Calculated properties

## orthorhombic ZrAuGe (space group Pnma)
r²SCAN results
Vzz at the Au nucleus: 9.07 ×10²¹ V/m²
η of the EFG at Au: 0.49

## triclinic Ca2AgIrO6 (space group P1)
r²SCAN results
η of the EFG at Ag: 0.32
Vzz at the Ir nucleus: -12.0 ×10²¹ V/m²
η of the EFG at Ir: 0.43
magnitude of the Ir quadrupole coupling constant: 237 MHz
position of the highest-frequency peak in the iridium NQR spectrum: 122 MHz

## rhombohedral HgZrSe2 (space group R-3m)
r²SCAN+rVV10 results
Vzz at the Hg nucleus: -0.14 ×10²¹ V/m²
η of the EFG at Hg: 0.00
magnitude of the Hg quadrupole coupling constant: 1.31 MHz
position of the highest-frequency peak in the mercury NQR spectrum: 0.653 MHz

## tetragonal Ba2AgCuSe2F2 (space group P-4m2)
GW (G0W0@r²SCAN) results
calculated smallest direct gap: 2.80 eV
calculated band gap with SOC: 2.75 eV
calculated lowest direct bandgap including spin-orbit interaction: 2.75 eV

## trigonal CaCrIrO6 (space group P-31c)
r²SCAN results
lowest magnon velocity: 5.7 km s⁻¹

## Sc3PtGa2 (space group P4/mmm)
r²SCAN results
Vzz at the Pt nucleus: -6.32 ×10²¹ V/m²
η of the EFG at Pt: 0.00

## hexagonal dysprosium (10-10) deposited on cubic gallium arsenide (100)
r²SCAN+rVV10 results
remark: this method failed a lab check: work of separation
work of interfacial separation: 2.62 J/m2

## ferroelectric orthorhombic hafnium oxide, sodium interstitial defect (Na_i), optimal growth conditions for forming the defect
r²SCAN with HSE06 band edges results
remark: further charges may be stable
formation energy (charge +1, Fermi level at VBM): -0.56 eV